DFT results

compound; space group; system; method; result
LiMnO₄Rh; Imma; -; DFT (r2SCAN); "ρ_calc 5.30 g/cm^3; E_hull (compound itself excluded from the hull) -29 meV/atom; E_coh 4.85 eV per atom"
AgAlTi₂; I4/mmm; -; linear response in PBEsol; electron-phonon interaction constant λ 0.57
AgF₈Pb; P2/m; -; DFT (r2SCAN); theoretical E_gap 0.9 eV
chromium(II) diphosphate (Cr₂P₂O₇); C2/m; compare: mixture; DFT-PBE; E_g (PBE) 1.43 eV